Calculated properties

With LDA on rescaled PBEsol geometries, we obtain for the [11̄0]-oriented step edge on the (110) face of tungsten disilicide (C11b structure, unreconstructed, one layer high, from the vicinal (3 3 -2) surface with terraces 11.7 Å wide, second lowest-energy edge termination in PBEsol at midway chemical potentials, whose least coordinated atom is Si with 5 neighbours, stoichiometric) (remark: such dipoles came out smaller than the few measured ones) a dipole moment per step-edge period μ_step (positive for a work function decrease) of -0.219 D. Calculations on the close-packed A-step edge (square microfacet) on the (111) face of aluminum [Fm3̄m] (non-reconstructed (557) vicinal slab, 1 ML step height, 13.9 Å terrace width) with LDA on rescaled PBEsol geometries (remark: such dipoles came out smaller than the few measured ones) yield a dipole moment per step-edge period μ_step (positive for a work function decrease) of -0.064 D. With PBEsol, we obtain for the close-packed A-step edge (square microfacet) on the (111) face of cobalt disilicide (fluorite structure, unreconstructed, full Si-Co-Si trilayer termination, single-layer step on vicinal (223), terrace width 15.2 Å, most stable edge in PBEsol at midpoint chemical potentials, lowest-coordinated edge atom 5-fold Si, 1 excess Si per period relative to bulk and terraces) (remark: such dipoles came out smaller than the few measured ones) a dipole moment per step-edge period μ_step (positive for a work function decrease) of 0.252 D. Calculations on the [11̄1]-oriented step edge on the (110) face of tungsten [Im3̄m] (non-reconstructed (6 5 1̄) vicinal slab, 1 ML step height, 14.2 Å terrace width) with r²SCAN+rVV10 on rescaled PBEsol geometries (remark: such dipoles came out smaller than the few measured ones) yield a dipole moment per step-edge period μ_step (positive for a work function decrease) of 0.176 D. Calculations on the open step along [11-2] on the (111) surface of Ir [Fm-3m] (unreconstructed, one layer high, from the vicinal (243) surface with terraces 8.1 Å wide) with r²SCAN+rVV10 on rescaled PBEsol geometries (remark: such dipoles came out smaller than the few measured ones) yield a dipole moment per step-edge period μ_step (positive for a work function decrease) of 0.370 D. With r²SCAN+rVV10 on rescaled PBEsol geometries, we obtain for the A step (close-packed, with a square microfacet) on the (111) surface of Cu [Fm-3m] (unreconstructed, one layer high, from the vicinal (335) surface with terraces 8.0 Å wide) (remark: such dipoles came out smaller than the few measured ones) a dipole moment per step-edge period μ_step (positive for a work function decrease) of 0.136 D. Calculations on the type-B ledge (close-packed, with a triangular microfacet as its riser) on the (111)-oriented surface of scandium trialuminide (L12 structure, unreconstructed, one layer high, from the vicinal (332) surface with terraces 13.3 Å wide, lowest-energy edge termination in PBEsol at midway chemical potentials, whose least coordinated atom is Al with 7 neighbours, with 0.33 fewer Sc atoms per period than the crystal and its terraces would have) with r²SCAN+rVV10 on rescaled PBEsol geometries (remark: such dipoles came out smaller than the few measured ones) yield a dipole moment per step-edge period μ_step (positive for a work function decrease) of 0.322 D. Calculations on the ledge along [12̄10] characteristic of vicinal planes tilted towards (101̄0) from the (101̄1) face of ruthenium metal [P6₃/mmc] (one-layer step derived from non-reconstructed vicinal (202̄1), 8.5 Å terraces capped by a narrowly spaced plane pair, energetically preferred edge termination at the PBEsol level, its lowest-coordination site being Ru with 8 nearest neighbors) with RPBE on rescaled PBEsol geometries (remark: such dipoles came out smaller than the few measured ones) yield a dipole moment per step-edge period μ_step (positive for a work function decrease) of 0.052 D. Calculations on the close-packed A-type step (square microfacet) on the N-terminated (111) surface of titanium mononitride [Fm3̄m] (unreconstructed single-layer step, vicinal (335) surface, terrace width 9.5 Å, second most stable edge termination in PBEsol at mid-range chemical potentials, lowest-coordinated atom Ti (CN 3), deficit of 1.3 N atoms per period relative to bulk and terraces) with RPBE on rescaled PBEsol geometries (remark: such dipoles came out smaller than the few measured ones) yield a dipole moment per step-edge period μ_step (positive for a work function decrease) of 1.990 D. With LDA on rescaled PBEsol geometries, we obtain for the [010]-oriented step edge on the (100) face of rhodium metal [Fm3̄m] (non-reconstructed (501) vicinal slab, 1 ML step height, 9.4 Å terrace width) (remark: such dipoles came out smaller than the few measured ones) a dipole moment per step-edge period μ_step (positive for a work function decrease) of 0.225 D. With RPBE on rescaled PBEsol geometries, we obtain for the ledge along [01̄1] characteristic of vicinal planes tilted towards (100) from the (211) face of molybdenum [Im3̄m] (non-reconstructed (411) vicinal slab, 1 ML step height, 4.5 Å terrace width) (remark: such dipoles came out smaller than the few measured ones) a dipole moment per step-edge period μ_step (positive for a work function decrease) of 0.154 D. Calculations on the [11̄1]-oriented step edge on the (110) face of nickel monoaluminide [Pm3̄m] (non-reconstructed (5 4 1̄) vicinal slab, 1 ML step height, 10.5 Å terrace width) with r²SCAN+rVV10 on rescaled PBEsol geometries (remark: such dipoles came out smaller than the few measured ones) yield a dipole moment per step-edge period μ_step (positive for a work function decrease) of 0.264 D.